[r2SCAN+D3(BJ)] MgPb2I6 (C2/m), -1.5% uniaxial strain along [010] (remark: without LO-TO splitting): maximum zone-center phonon frequency (no LO-TO splitting) = 208 cm⁻¹
[DFT (PBEsol)] tetragonal Ag4MgP2 (P42/mnm, No. 136) (remark: without LO-TO splitting): maximum zone-center phonon frequency (no LO-TO splitting) = 358 cm⁻¹